Calculated properties

When the (010) surface of AuAlS2 in P2/c (7.1 Å film) is calculated with PET-MAD-S 1.6 (machine-learned potential), the γ_surf is 0.2 J/m².
When a neutral Ga monovacancy (V_Ga) (4-fold site) in SnGa3Au4Ba2 in #115 (30-atom supercell, referenced to the pure elements) is calculated with DFT (PBEsol), the formation energy E_f is 0.7 eV.
When a nanosheet of Pt2TiHfSe8 in #5 (1L) is calculated with DFT (PBEsol), the calculated E_g (direct) is 0.901 eV.
When a (10-10)-oriented surface of Mg2K2Si2O7 in #162 (slab thickness = 8.8 Å) is calculated with DFT-LDA, the E_vac − E_VBM is 4.1 eV.